LaCoAl6 in P4/mmm, at the lattice parameters of LaCoGa6 by HSE03 → calculated E_gap 0.0 eV